Simulation summary

DFT-r2SCAN gives CaRu2As2 (I4/mmm) a superconducting temperature at other mu star (0.10) of 0.00 K and a superconducting temperature at other mu star (0.16) of 0.00 K. DFT-r2SCAN predicts that Zr3PtCu2Al3 (P-62m) has a superconducting temperature at other mu star (0.10) of 0.00 K and a superconducting temperature at other mu star (0.16) of 0.00 K. DFT-r2SCAN predicts that tetragonal YC2 (I4/mmm) has a superconducting temperature at other mu star (0.10) of 4.8 K and a superconducting temperature at other mu star (0.16) of 1.9 K. DFT-r2SCAN predicts that TiFe (Pm-3m) has a superconducting temperature at other mu star (0.10) of 0.00 K and a superconducting temperature at other mu star (0.16) of 0.00 K. DFT-r2SCAN gives La2Ru5Ga9 (I4/mmm) a superconducting temperature at other mu star (0.10) of 0.00 K and a superconducting temperature at other mu star (0.16) of 0.00 K. PBEsol + spin-orbit coupling predicts that HfZr2N (Cmc21) has a superconducting temperature at other mu star (0.10) of 0.50 K and a superconducting temperature at other mu star (0.16) of 0.00 K. DFT-r2SCAN predicts that YPt2Sn (P63/mmc) has a superconducting temperature at other mu star (0.10) of 0.11 K and a superconducting temperature at other mu star (0.16) of 0.00 K. DFT-r2SCAN gives Sc2InN (P63/mmc) a superconducting temperature at other mu star (0.10) of 0.33 K and a superconducting temperature at other mu star (0.16) of 0.00 K. DFT-r2SCAN gives Rh2Ge (Pnma) a superconducting temperature at other mu star (0.10) of 1.7 K and a superconducting temperature at other mu star (0.16) of 0.46 K. DFT-r2SCAN gives Sc2CoAl4Ge2 (I4/mmm) a superconducting temperature at other mu star (0.10) of 0.00 K and a superconducting temperature at other mu star (0.16) of 0.00 K. PBEsol + spin-orbit coupling predicts that L12 ScIr3 has a superconducting temperature at other mu star (0.10) of 6.3 K and a superconducting temperature at other mu star (0.16) of 3.3 K. DFT-r2SCAN gives YSn2 (Cmcm) a superconducting temperature at other mu star (0.10) of 0.72 K and a superconducting temperature at other mu star (0.16) of 0.13 K. DFT-r2SCAN predicts that NbV2C2 (R-3m) has a superconducting temperature at other mu star (0.10) of 1.2 K and a superconducting temperature at other mu star (0.16) of 0.14 K. DFT-r2SCAN predicts that Pd5Al3 (Pbam) has a superconducting temperature at other mu star (0.10) of 0.00 K and a superconducting temperature at other mu star (0.16) of 0.00 K. PBEsol + spin-orbit coupling gives Hf4AlAs (I422) a superconducting temperature at other mu star (0.10) of 0.00 K and a superconducting temperature at other mu star (0.16) of 0.00 K. DFT-PBEsol predicts that YRu4B4 (I41/acd) has a superconducting temperature at other mu star (0.10) of 8.7 K and a superconducting temperature at other mu star (0.16) of 4.4 K.